Simulation summary

Formula, Space group, Case, Method, Remark, Result
wurtzite ZnS alloyed with Mg at 4.17% of the cation sites, -, "stress-free, Zn46Mg2S48 SQS supercell, one configuration", r²SCAN+rVV10, the same calculation in HSE06 missed its lab check, calculated electronic band gap (counting any defect levels) 2.8 eV
NbB2, P6/mmm, O trapped at a vacancy of B, r²SCAN+rVV10 on rescaled r²SCAN geometries, "not checked against measurements; the real crystal is probably full of vacancies, unlike this ideal one", log10 of the vacancy concentration per host atom required to trap 50% of the O at 100 °C -15.2; log10 of the vacancy concentration per host atom required to trap 50% of the O at 400 °C -8.9; log10 of the vacancy concentration per host atom required to trap 50% of the O at 800 °C -6.0
SiO2 on relaxed Si0.25Ge0.75(001), -, O atom (bonded to 2 Si at 1.60 to 1.66 Å with an angle of 134°; 3.4 Å from the defect's centre; 1.5 Å into the amorphous SiO2 from the interface) at a Ge dangling bond (backed by two Ge and one Si) (charge -1; 0.3 Å into the Si0.25Ge0.75 from the interface) in a stack, r²SCAN ΔSCF on HSE06 geometries, atoms' shifts narrowly missed their lab check; one small model of the interface; the alloy is an ordered stand-in, ΔBE(O 1s) vs. the interior mean of defect-free amorphous SiO2 -1.49 eV
M-phase (P21/c) HfO2 (111) film with 5 layers of metal ions and vacuum on both sides, -, HCl coverage of 3 per 49 Å² on each side, r²SCAN+rVV10, not checked against measurements, "d_1,2 (cation layers numbered from the surface, mean of both surfaces) 2.827 Å; d_2,3 (cation layers numbered from the surface, mean of both surfaces) 2.821 Å"
aqueous-phase F⁻ attack that cleaves the Si–N bond of the SiN_x model cluster Si(NH2)2(OH)-NH2, -, "microsolvated by 3 extra waters, 1 mol/L etchant, associative route", PBE0-D3(BJ)/SMD//B3LYP-D4, this method missed its lab check, "G(INT4, adduct) − G(separated reactants) at 25 °C 30.0 kJ mol⁻¹; relative Gibbs energy of intermediate 5 (adduct, 25 °C, separated reactants = 0) 30.1 kJ mol⁻¹"
reaction MoO2Cl2(g) + 5/3 BH3(g) → Mo(s) + 2/3 BCl3(g) + BH2OH(g) + H2O(g), -, -, ωB97M-V with measured sublimation enthalpies, this method missed its lab check, reaction enthalpy at 298 K -4.13 eV
[Co(C2H4NO2)(OH)(H2O)3]⁺ in aqueous solution, -, "octahedral, singlet, ligand bound by 1 amine N and 1 carboxyl O; ligand, in any protonation state: glycinate", B3LYP-D4/C-PCM with no outer waters, -, highest ν_harm 3801 cm⁻¹
(101)-oriented alpha-cristobalite SiO2 with 4.9 Q3 Si-OH surface sites per nm², -, "band of the C-C stretch of CH2 bonded to C and N (2 modes per cell) at the reacting site after the step O-H* + SiMe3(NC4H8) → O-SiMe2(NC4H8)* + CH4, 1.6 nm² supercell", PBEsol, not checked against measurements; the product may have lower forms, out-of-plane IR intensity per cell 2.2 km/mol
BCl3(a) → BCl2(a) + Cl(a) on the Rh(100) facet, -, -, rev-vdW-DF2, this method missed its lab check, activation energy (Ea) relative to the adsorbed reactant state 0.05 eV; TS energy vs. gas-phase reactant -1.58 eV
InGaZnO4, "P2/m, No. 10", "N atom occupying an O lattice site neighboring an In vacancy, Ga and Zn ordered in rows, charge +1, C1 symmetry, local vibrational mode: the highest of 3 found about its light atoms", RPBE at r²SCAN's lattice, "its lab check passed, but had no case like this; the defect has a further local mode, which wasn't calculated", harmonic frequency 970 cm⁻¹
an extra Au atom in hydrogenated amorphous silicon nitride (SiN:H) with 20% H, -, "charge +2, Fermi level at mid-gap, mean over cells' lowest sites", DD-PBE0 on r²SCAN geometries, not checked against measurements; the glass is a bond-switching model; an electronic state is unsure; charge or spin leaves the guest in some cells; the guest binds to a flaw of the glass in some cells, incorporation energy relative to an isolated Au atom 1.03 eV
4H-SiC, "P63mc, No. 186", "Al atom occupying a Si lattice site neighboring a F atom occupying a C lattice site, most stable geometry for each charge state", r2SCAN, not checked against measurements, "defect relaxation volume for q = 0 7.3 Å3; rate of change of formation energy with (001) in-plane biaxial tensile strain at charge 0 -82 meV/%; strain derivative of the defect formation energy for uniaxial stress along [100] (tensile strain positive), charge state 0, minimum over defect orientations -77 meV/%; dE_f/dε for uniaxial stress ∥ [100] (ε > 0 in tension, q = 0, max. over orientations) 56 meV/%"